Simulation summary

| compound | case | functional | remark | result |
|---|---|---|---|---|
| Si substituting for Al at the coincidence interface of NiAl(110) with two sheets of graphene | one solute atom per 1.04 nm², matched at 9:20 surface cells, rotated by 30°, graphene strained by 0.8% and -1.2% | r2SCAN+rVV10 | not checked against measurements; an idealized interface, with no sites tried inside the graphene | fracture-surface segregation energy of a substitutional solute relative to bulk NiAl, solute on the NiAl side (negative if bound) -0.27 eV |
| Ni_Al substitutional defect at the coincidence-site interface of NiAl(110) and Ta-terminated WC-structured TaN(0001) | 1 antisite/1.51 nm², 13:20 surface-cell match, twist angle 16.1°, strain in TaN of 1.5% and -0.6% | DFT-r2SCAN | not checked against measurements; an idealized interface, with no sites tried inside the TaN; the host has moments that may be an artifact; the conductor would break within itself first | free-surface segregation energy from a substitutional site in bulk NiAl (negative if bound) (antisite atom on the TaN fracture surface) 1.13 eV |
| Ni-site S at the commensurate NiAl(110)/3C-SiC(111) heterointerface, Si-terminated on the SiC side | 1 solute per 1.16 nm², 10:14 surface unit cell match, twist angle 10.9°, SiC strain 1.4% and -0.6% | DFT-r2SCAN | not checked against measurements; an idealized interface, with no sites tried inside the SiC; includes a transfer of charge that parted faces wouldn't have | E$_{seg}$ at the SiC fracture surface vs. a bulk NiAl substitutional site (negative = bound) -4.16 eV |